Computed values

| Compound | Space group | Method | ρ_ph(300 K) along the best-conducting direction (r2SCAN) [micro-ohm cm] |
|---|---|---|---|
| Sr2CuGeSi2 | Fmmm | DFT (r2SCAN) | 32.18 |